DFT results

At the PBEsol level, a (1 0 0)-oriented surface of FO3ScSr2 (P4/nmm) (8.0 Å thick film) shows an electron affinity of 1.27 eV. According to r²SCAN, neutral Hf_Ir in HfIr2Sc2 (P-3m1) (45 atoms/cell) has a mean outward shift of the defect site's first shell of neighbours of 0.063 Å and a largest shift of a host atom of 0.212 Å. At the PBEsol level, As substituting for Sb (next to 4 Ga) in InGa3Sb4 (Pmm2) (1 in 16) shows a calculated gap between filled and empty levels of 0.000 eV. At the r²SCAN level, a vanadium substitutional on Cd in B1 cadmium(II) oxide (1 of 16 replaced) (remark: doubtful: the run may have ended in a false, metastable or unconverged electronic or spin state) shows a lattice constant a of 4.691 Å, a mean distance from the doped site to its 6 nearest neighbours of 2.129 Å and a change in volume per atom of -0.973 %. According to r2SCAN+SOC, Ge_Ga (10-fold site) in Cu2Ga3Sc3 (Cmcm) (1 of 18 replaced) has a density of states within about 0.4 eV of the Fermi level of 0.552 states/eV per atom. According to HSE06, the (100) surface of NbCo5 (Cmmm) (7.1 Å film) has a work function of 4.26 eV. According to PBEsol, a (0 1 0)-oriented surface of Cd2Hg2MgTe5 (Imm2) (4.6 Å thick film) has an electron affinity of 3.69 eV. According to MACE-MPA-0 (machine-learned potential), a neutral In-on-As antisite (next to 4 In) in In7GaP6As2 (Pm) (32-atom cell, from the pure elements) has a formation energy of 1.67 eV. At the HSE06+D3 level, neutral Al_B (next to 3 N) in Al3B3N5P (Cm) (36 atoms/cell) (remark: doubtful: the cells may differ in a second way, such as a distortion that only some of them made, so their differences needn't come from the stated change) shows a calculated widest gap near the Fermi level of 2.369 eV and a calculated gap between filled and empty levels of 2.369 eV. At the HSE06 level, neutral v_K in KTO (R-3) (40 atoms/cell) shows a calculated widest gap near the Fermi level of 5.687 eV, a calculated gap between filled and empty levels of 0.158 eV, a net spin moment of the cell of 1 μB and a largest spin moment on one atom of 0.146 μB. Measurements on undoped KTaO3 (perovskite, Pm-3m) find a band gap of 3.5 eV. At the HSE06 level, In6ReSe7 (R3) (close dopant pair) (remark: doubtful: it includes the strain energy of another functional's geometry) shows an interaction energy of the pair (negative for attraction) of -2.362 eV. At the r²SCAN level, TiMnCo2 (P4/mmm) (remark: doubtful) shows a density of states within about 0.4 eV of the Fermi level of 0.286 states/eV per atom, a spin polarisation near the Fermi level of 56.90 % and a largest spin moment on one atom of 3.439 μB. According to HISS, neutral P_In (site 1 of 7) in AsIn7P6 (P1) (28 atoms/cell) has a calculated widest gap near the Fermi level of 0.585 eV and a calculated gap between filled and empty levels of 0.313 eV. According to r2SCAN+SOC, a (11-20)-oriented surface of MoN4TaW2 (P-6m2) (5.7 Å thick film) has a work function of 4.03 eV. According to optB86b-vdW, neutral v_Zn (next to 4 S) in Cd2S2SeZn (R3) (48 atoms per supercell, pure elements as reference) (remark: doubtful: it includes the strain energy of another functional's geometry) has a formation energy of 3.69 eV. At the SevenNet-l3i5 (machine-learned potential) level, neutral v_Cu (site 1 of 2) in Cu3FeZr4 (P4/mmm) (32 atoms per supercell, pure elements as reference) shows a formation energy of 1.15 eV. According to HSE06, a (0 1 0)-oriented surface of Ca2O4Zr (Pbam) (4.9 Å thick film) has a mean distance to the nearest neighbour of 2.103 Å, a distance between the film's outermost nuclei of 3.529 Å and a shortest distance between two atoms of 2.058 Å. According to HSE06, Cd3HgSeTe3 (P1) has a calculated widest gap near the Fermi level of 0.799 eV and a calculated gap between filled and empty levels of 0.799 eV. According to r2SCAN+rVV10, Sc2ZrO (Cmmm) has a density of states within about 0.4 eV of the Fermi level of 0.840 states/eV per atom. At the HSE06 level, a (1 1 0)-oriented surface of gadolinium chromate(V) zircon (10.1 Å thick film) shows an ionization energy of 6.40 eV. At the HSE06 level, Rb2AuCuTe2 (C2/m) shows a lattice constant a of 16.37 Å, a lattice constant b of 5.459 Å, a lattice constant c of 5.459 Å, a density of 4.673 g/cm³, a mean distance to the nearest neighbour of 2.923 Å and a β of the conventional cell of 90.19 °. At the PET-OMat-S (machine-learned potential) level, the (11-20) surface of NiAgCu2In2 (P3m1) (4.4 Å film) shows a surface energy of 0.78 J/m2. According to v2-sregTM, CaIrRuSi2 (I-4m2) has a calculated band gap of 0.00 eV. According to HSE06, FeGeTa (P63mc) has a net magnetic moment of 0.63 μB/atom. According to r²SCAN, a (0 0 1)-oriented surface of ordered Cs0.5Li0.5I (P4/nmm) (10.5 Å thick film) has an electron affinity of 1.35 eV. At the r2SCAN+rVV10 level, Au substituting for W in tetragonal WO3 (P4/ncc) (1 in 8) shows a substitution energy of 12.99 eV. According to PBEsol, Ca2N2Rh (I4/mmm) has a formation energy of -0.66 eV/atom. According to r2SCAN+D3(BJ)-ATM, neutral v_Hf (site 2 of 4) in C3Hf4N2Ta (Cm) (30 atoms per supercell, pure elements as reference) has a formation energy of 5.38 eV. At the MACE-MPA-0 (machine-learned potential) level, AgAlAu (Fmm2) shows a volume of 16.9 Å³/atom. At the HISS level, a (1 1 0)-oriented surface of PdTa (P4/mmm) (7.9 Å thick film) (remark: doubtful: it includes the strain energy of another functional's geometry) shows a surface energy of 2.61 J/m2. According to MS0, the (101) surface of PrFe2Si2 (I4/mmm) (7.3 Å film) has a net magnetic moment of 1.09 μB/atom. At the WC level, Nb6PdV (I4/mmm) shows a density of states within about 0.4 eV of the Fermi level of 1.053 states/eV per atom.